{"compound": "RbLi2F3", "space_group": "I4/mmm", "method": "r²SCAN+D3(BJ)-ATM", "volume per atom [A^3/atom]": 11.9}
{"compound": "CaPtAuAl₂ (100) surface", "space_group": "P4/nmm", "system": "8.6-Å-thick slab", "method": "HSE06 hybrid DFT", "remark": "doubtful", "density of states within about 0.2 eV of the Fermi energy [states/eV per atom]": 0.468}
{"compound": "Fe₃Sn", "system": "slab model of the (101̄0) surface, roughly 9 Å in thickness, outermost Sn sites occupied by Pb", "method": "BLYP", "density of states within about 0.2 eV of the Fermi energy [states/eV per atom]": 0.725, "spin polarisation near the Fermi level [%]": -20.40, "maximum local spin moment [Bohr magnetons]": 2.518}
{"compound": "MgCd3S3Se", "space_group": "P3m1", "system": "neutral Cd vacancy (site 3 of 3), 32-atom cell", "method": "r²SCAN+D3(BJ)", "calculated highest occupied to lowest unoccupied eigenvalue gap [eV]": 0.000}
{"compound": "V5Mo3", "space_group": "P4/mmm", "system": "(110) surface, 10.7 Å film", "method": "r²SCAN+rVV10", "density of states within about 0.2 eV of the Fermi energy [states/eV per atom]": 0.913}
{"compound": "Ba4CaZn", "system": "(101) film, about 8 Å thick (on the ordered crystal's own axes), with La for the outermost Ba", "method": "r2SCAN meta-GGA", "calculated bandgap energy [eV]": 0.00}
{"compound": "ordered Si₀.₈₇₅Ge₀.₁₂₅", "space_group": "Cm", "method": "BLYP", "calculated bandgap energy [eV]": 0.66}
{"compound": "Rb₂Cu₂HfTe₄", "space_group": "C2/m", "method": "r2SCAN meta-GGA", "enthalpy of formation [eV per atom]": -0.84}